Calculated properties

Compound & Space group & Functional & Density [g/cm³] & Decomposition energy (negative if stable) [meV atom⁻¹] & Atomization energy per atom [eV/atom] & DOS at the Fermi level [per eV per atom] \\
\hline
cubic UPt$_4$Au & F$\bar{4}$3m, no. 216 & r2SCAN & 18.83 & -75 & 5.95 & 0.52 \\